Q: What does r2SCAN meta-GGA give for AgCuIn4 (I422) (ε = +3% along [001], all other strain components zero)?
A: The lowest optical phonon at the zone centre (negative if imaginary) is 54.59 cm⁻¹.

Q: What does GGA-PBEsol give for YSc2AlN4 (I-4m2) ((001) plane strained biaxially by -1.5%) (remark: doubtful: the gap is so narrow that the bands may be inverted)?
A: The mean electron effective mass is 0.16 m_e.